Computed values

formula & system & functional & remark & energy of the equally strained parent crystal relative to the unstrained bulk monoclinic (P21/c) phase [meV per cation] \\
\hline
unsupported (100) nanosheet comprising 8 cationic layers of t-HfO$_2$ (P42/nmc) & indexed with a = 3.6 Å, b = 3.6 Å, c = 5.2 Å, clean slab biaxially strained by +3% & LDA on r²SCAN+rVV10 geometries & not checked against measurements & 203.5 \\
free-standing Hf$_{0.5}$Zr$_{0.5}$O$_2$ slab (parent phase: polar orthorhombic Pca21, orientation: (101), cation layers: 8) & polar axis c, Hf and Zr in alternate planes, at -1.5% biaxial strain, bare, faces named by its polarization as cut & PBEsol on r²SCAN+rVV10 geometries & not checked against measurements & 70.5 \\
free-standing ZrO$_2$ slab (parent phase: polar orthorhombic Pca21, orientation: (101), cation layers: 8) & c as the polar axis, biaxial strain of +3%, no adsorbates & one-shot HSE06 on r²SCAN+rVV10 orbitals and geometries & not checked against measurements & 126.4 \\